Computed values

Calculations on gaseous LaBr2 (name: lanthanum dibromide) with G0W0@ωB97X-D3(BJ)//ωB97X-D3(BJ) (remark: not checked against measurements) yield an ionization energy of occupied level 7, counted from the highest, degenerate levels grouped of 22.9 eV, an ionization energy of occupied level 8, counted from the highest, degenerate levels grouped of 26.4 eV, an ionization energy of occupied level 9, counted from the highest, degenerate levels grouped of 26.8 eV and an ionization energy of occupied level 10, counted from the highest, degenerate levels grouped of 26.9 eV.

Calculations on the reactant complex (RC) of the protolysis Nb(CH₃O)₂Cl₃(g) + CH₃OH(g) → Nb(CH₃O)₃Cl₂(g) + HCl(g) (spin-zero state) with PBE0-D3(BJ)//ωB97X-D3(BJ) (remark: not checked against measurements) yield a 298 K enthalpy referenced to the isolated reactants of -70.2 kJ mol⁻¹.

With r²SCAN+rVV10, we obtain for MoCl₅(ads) on clean Pt(111) (0.94 intact molecules per nm²) (remark: this method missed its lab check) an adsorption energy (negative if bound) of -3.28 eV.

With r²SCAN+rVV10//rev-vdW-DF2, we obtain for CH₂ on Ru(0001) with 1.3 cod nm⁻² preadsorbed (1.59 nm² cell, cod: 1,5-cyclooctadiene) (remark: the same calculation in rev-vdW-DF2 missed its lab check on clean surfaces; the clean surface's cell may differ in width) a change in adsorbate binding energy from the clean surface (positive = weakened, negative = strengthened) of 0.09 eV.

With r²SCAN+rVV10, we obtain for the band of the As-H stretch of AsH2 bonded to Si (the lower in wavenumber of 2 such; one mode per cell) at the reacting site after the step AsH3(g) → AsH2* + H* (at the two atoms of one dimer (bare Si and bare Ge)) on clean Si(001)-2×1 (2.4 nm² cell) (remark: not checked against measurements; the product may have lower forms) an out-of-plane IR intensity per cell of 0.6 km/mol.

Calculations on a Ga atom (bonded to 6 O at 1.88 to 2.20 Å) in amorphous mixed oxide of indium, gallium and zinc in the atomic proportions 1:4:1 (defect-free, melt-quenched sample 7) with HSE06 on r²SCAN geometries (remark: such values missed their lab check; a learned potential made the glass; the sign means little, as η is near 1) yield a gallium-71 quadrupolar coupling C_Q of -19.6 MHz.

With PBEsol (partly with r²SCAN force constants) + T-matrix, we obtain for the point defect Cr_{Si} in β-N₄Si₃ (uncharged, 2 unpaired e⁻) (remark: not checked against measurements; leaves out scattering by the defect's spin or reorientation; this method makes the pure crystal's conductivity far too high) a lowest resonance frequency in phonon scattering from the phase shifts, including broad resonances of 5.0 THz.

With rev-vdW-DF2//r²SCAN+rVV10, we obtain for Si₂Cl₆ on C-type (bixbyite) In₂O₃(111) after fluorination to 3.4 bridging F per square nanometre (0.56 intact molecules per nm²) (remark: not checked against measurements; at best metastable, as a reacted form is lower in r2SCAN+rVV10; a bond of the surface opens) an adsorption energy (negative if bound) of -0.95 eV.

Calculations on an O atom (bonded to 1 In and 3 Zn; 2.91 Å from the defect) at an O vacancy holding one H (charge +1; as H on metal; the missing O was bonded to 4 Zn; nearest metals Zn at 1.8 Å, Zn at 1.8 Å, Zn at 2.0 Å, Zn at 2.4 Å and Zn at 3.1 Å) in amorphous In-Zn oxide (In:Zn = 1:2) with LAK on r²SCAN geometries (remark: such values missed their lab check; a learned potential made the glass) yield a ¹⁷O quadrupolar coupling constant C_Q of -2.56 MHz.

Calculations on the reaction O-H* + Al2Cl6 → O-Al2Cl5* + HCl (first ligand exchange) on hydroxylated α-Al₂O₃(0001), with 15.3 bridging OH per nm² (1.37 nm² surface cell) with HSE06-D3(BJ)//r²SCAN+rVV10 (remark: r2SCAN+rVV10 missed its lab check on barriers; a barrierless path may exist; a higher saddle may lie on the way; other bonds change too; the path ends above the lowest product, and the step's own rise may be far lower) yield an effective barrier with desorption included (largest climb from any state to a later one along the reaction path) of 1.28 eV.

Calculations on an O atom (neighbours Ga at 1.88 Å (which has 5 O), In at 2.06 Å (5 O), In at 2.29 Å (6 O), In at 2.39 Å (6 O); 2.56 Å from the defect) at interstitial H (charge -1; as H on metal; nearest metals In at 1.7 Å, Ga at 2.6 Å, In at 2.8 Å, In at 3.0 Å and In at 3.4 Å) in amorphous In-Ga-O with In:Ga = 2:1 with HSE06 ΔSCF on r²SCAN geometries (remark: not checked against measurements; a learned potential made the glass; usually not the lowest form at this charge; includes a lasting rearrangement of the glass; without the cell's charged background, about 0.2 eV higher per unit of positive charge) yield an O 1s chemical shift in binding energy, referenced to the average of all O sites in the defect-free film of -0.05 eV.

With r²SCAN+rVV10 with HSE06 band edges, we obtain for the point defect Pd_{Bi} in rhombohedral Bi₂Te₃ (growth conditions chosen to minimise the dopant's formation energy, chemical potentials of -0.54 eV (Pd) and -0.29 eV (Bi) referenced to the elements) (remark: not checked against measurements) a formation energy (charge 0, Fermi level at VBM) of 1.23 eV, a formation energy (charge -1, Fermi level at VBM) of 1.74 eV, a formation energy (charge -2, Fermi level at VBM) of 2.51 eV, a formation energy (charge -3, Fermi level at VBM) of 3.11 eV and an E_form (EF at midgap) of 1.23 eV.

With RPBE//rev-vdW-DF2, we obtain for the dissociation of Ni(cyclo[CCHCHCHCH])* into Ni* and cyclo[CCHCHCHCH]* on the Al-terminated Ni₂Al₃(10-11) surface (remark: this method puts whole depositions too far uphill) a reaction energy for separately adsorbed reactants and products of 0.53 eV.

Calculations on the F_{O}–Hf_{La} pair in hexagonal La₂O₃ (charge -1, spin 1/2, on the O site with 6 La at a mean 2.73 Å, about C1 symmetry, nucleus: La with 7 O at 2.32 to 2.73 Å, 3.85 Å from the atom with the most spin) with DD-PBE0 on HSE06 geometries (remark: the cell is far too small for this state; the isotropic part lacks core polarization) yield a ¹³⁹La isotropic hyperfine coupling constant of 25.1 MHz and a ¹³⁹La dipolar hyperfine term A_dip (A∥ = A_iso + 2A_dip) of -0.41 MHz.

Calculations on the Te_{As}–Hᵢ pair in ZB AsGa (charge 0, atom: Te with 4 Ga at 2.64 to 3.20 Å, part of the defect) with PBEsol ΔSCF on r²SCAN geometries (remark: such values missed their lab check, which had only other elements; one k-point can split like atoms by about 0.3 eV) yield a Te 3d binding energy minus that of tellurium substituting for arsenic in charge state +1 of -0.60 eV.

Calculations on the reactant-side complex (gas-phase ligand exchange, PtH₃F₃ + AlH₃ → PtH₄F₂ + AlH₂F) (triplet multiplicity) with PBE0-D3(BJ)//ωB97X-D3(BJ) (remark: not checked against measurements; a species has a lower, rearranged form; strong spin-orbit coupling is left out) yield a 298 K enthalpy referenced to the isolated reactants of -561.6 kJ mol⁻¹.

Calculations on InN (space group P6₃mc) (hexagonal wurtzite, tensile loading parallel to [0001], cell otherwise free to deform) with DFT-r2SCAN yield a minimum In–N distance at maximum stress among atoms that are neighbors in the unstrained crystal of 2.18 Å and a length of the longest original In–N bond at the stress maximum of 2.47 Å.

With HSE06 on r²SCAN geometries, we obtain for an O atom (bonded to 1 In and 3 Zn; 2.94 Å from the defect) at an O vacancy holding one H (charge +1; as H on metal; the missing O was bonded to 2 In and 2 Zn; nearest metals In at 1.8 Å, In at 2.1 Å, Zn at 2.4 Å, Zn at 2.7 Å and Zn at 2.9 Å) in amorphous mixed oxide of indium, gallium and zinc in the atomic proportions 5:1:6 (remark: such values missed their lab check; a learned potential made the glass; includes a lasting rearrangement of the glass) a ¹⁷O quadrupolar coupling constant C_Q of -1.99 MHz.

Calculations on an O atom (in O4Ru; bonded to Ru) of reacted RuO4 (inserted into a surface bond) on Ge(100)-(2×1), with one Cl on each dimer atom (coverage 0.78 per nm²) with r²SCAN on r²SCAN+rVV10 geometries (remark: other products may be lower) yield an initial-state Bader charge of O (no core hole) of -0.56 e.

With DFT-r2SCAN, we obtain for hydrogen diffusion along the [-111]-tilt Σ13 (431) symmetric grain boundary in bcc Mo (remark: this method missed its lab check) an energy barrier for interstitial hydrogen migration parallel to [-111] of 0.26 eV and an energy barrier for interstitial hydrogen migration parallel to [2-57] of 0.80 eV.

Calculations on a Zn atom (with a share of the trapped electrons; neighbours O at 1.94 and 2.06 Å; nearest metal Zn at 2.50 Å; 1.07 Å from the defect) at an O vacancy with one H 2.9 Å away (charge -1; as H on metal; the missing O was bonded to 4 Zn; the metals nearest to the vacant site are Zn at 1.1 Å, Zn at 1.6 Å, Zn at 2.2 Å, Zn at 3.2 Å and Zn at 3.3 Å) in amorphous In-Ga-Zn oxide (In:Ga:Zn = 1:1:4) with LAK on r²SCAN geometries (remark: such values missed their lab check; a learned potential made the glass; metals trap two of the electrons, and in HSE06 such forms are almost never as stable as charge +1; includes a lasting rearrangement of the glass) yield a ⁶⁷Zn NMR quadrupolar coupling parameter C_Q of 40.6 MHz and an asymmetry parameter η of the electric field gradient tensor of 0.68.

Calculations on the point defect Se_{F} in CaF₂ (space group Fm-3m) with DFT-HSE06 yield a nearest-neighbour Se–F distance, charge state +5 of 1.80 Å, a displacement of Se from the lattice site in charge state +5 of 2.08 Å, a nearest-neighbour Se–F distance, charge state +3 of 1.94 Å, a displacement of Se from the lattice site in charge state +3 of 1.80 Å, a nearest-neighbour Se–F distance, charge state +1 of 2.08 Å and a displacement of Se from the lattice site in charge state +1 of 0.03 Å.

Calculations on a shorted capacitor of wurtzite Zn0.67Mg0.33O (0001) between Zr-ended ZrB2(0001) electrodes (8 cation planes thick, ordered alloy with zigzag chains of the rarer cation, AlB2-type ZrB2 strained to fit the film, single domain, at the interface that the polarization points away from) with r²SCAN+rVV10 (remark: not checked against measurements; an interface reacted) yield an interfacial separation (outermost film cations to first electrode plane) of 2.66 Å, an interface-plane rumpling on the electrode side of 0.04 Å, a net Bader charge on the half of the electrode adjacent to the interface of 8.65 e/nm², a mean O Bader charge (outermost O sites of the film) of -1.40 e and a max. height of film O above the film's terminating cation layer of 1.51 Å.

With HSE06 on r²SCAN geometries, we obtain for a Ga atom (bonded to 4 O at 1.81 to 1.94 Å) in amorphous Ga-Zn-O with Ga:Zn = 2:1 (defect-free, melt-quenched sample 3) (remark: such values missed their lab check; a learned potential made the glass) a gallium-71 quadrupolar coupling C_Q of 16.5 MHz.